DFT results

We ran B2GP-PLYP-D3(BJ)//ωB97X-D3(BJ) on the gas-phase dissociative ionization e⁻ + CoH(chd) → Co(chd) + H⁺ + 2 e⁻ (chd: 1,3-cyclohexadiene) (remark: not checked against measurements; spin-contaminated; a ground state's spin is unsure) and found that its thermochemical reaction threshold ΔE(0 K) is 16.67 eV. We ran HSE06 on r2SCAN geometries on an In atom (with a share of the trapped electrons; neighbours O at 2.15 and 2.28 Å; nearest metal In at 3.42 Å; 3.87 Å from the defect) at an O vacancy holding one H (charge -1; as H on metal; the missing O was bonded to 1 Ga and 2 Zn; nearest metals Ga at 1.8 Å, Zn at 2.3 Å, Zn at 2.7 Å, In at 3.1 Å and Ga at 3.8 Å) in InGaZnO₄ (amorphous, low density, 4.75 g/cm³) (remark: such values missed their lab check, which had only other elements; a learned potential made the glass; metals trap two of the electrons, and in HSE06 such forms are almost never as stable as charge +1; the sign means little, as η is near 1) and found that its ¹¹⁵In C_Q is 392 MHz and its asymmetry η_Q of the quadrupole coupling tensor is 0.91. We ran harmonic transition-state theory on rev-vdW-DF2 on MoO(C₆H₆)* → MoO* + C₆H₆* on Mo(111) (remark: this method missed its lab check on barriers; no saddle, as the path falls straight to the products) and found that its log10 of the forward rate constant in s⁻¹ at 200 °C is 6.3, its log10 of the forward rate constant in s⁻¹ at 300 °C is 7.5, its log10 of the forward rate constant in s⁻¹ at 400 °C is 8.4 and its log10 of the reverse reaction rate per site in s⁻¹ at unit coverages and 300 °C is 9.2. When one NO molecule in SiO₂ (amorphous) is calculated with rev-vdW-DF2 on r2SCAN+rVV10 geometries (remark: not checked against measurements; a learned potential made the glass; the search can miss sites where the gas takes an electron or reacts), the overall permeation barrier along the optimal minimum-energy path (MEP) through the glass, referenced to the isolated gas species (5-cell median) is 0.67 eV and the diffusion energy barrier ΔE_diff (top of the easiest pathway through the glass, with the lowest-energy site as zero), median value for 5 cells is 0.94 eV.